DFT results

Task: estimate the HISS result for a neutral Hf-on-Zr antisite in Hf2ZrN4 [Cmcm] (42-atom cell).
Answer: calculated largest energy gap near the Fermi level 1.144 eV and calculated energy gap between occupied and unoccupied states 1.144 eV

Q: What does PBEsol give for Zr substituting for Hf (site 1 of 2) in Hf2InC [R3m] (1 in 14)?
A: The substitution energy is -0.02 eV.